DFT results

We ran PBE on the monoclinic Al1 N2 O1 Ta1(010) surface (No. 9) (slab thickness = 6.1 Å) and found that its calculated Eg^dir is 1.281 eV. We ran PBE+D3(BJ) on a 2D sheet of trigonal Br1 Cd1 I1 (No. 156) (4-layer slab) (remark: doubtful) and found that its IP is 6.50 eV. We ran LDA on the (010) surface of HfTa3 (Cmmm) (4.7 Å film) (remark: doubtful: it includes the strain energy of another functional's geometry) and found that its γ_surf is 2.38 J m-2. We ran PBE+D3(BJ) on monoclinic Bi1 In1 Sc2 Te6 (No. 6) and found that its density is 6.457 g cm⁻³, its mean NN distance is 2.898 Å, its unit cell dimension a is 7.196 Å, its unit-cell edge length b is 4.186 Å, its length of lattice vector c is 10.35 Å and its conventional-cell β is 103.4 deg.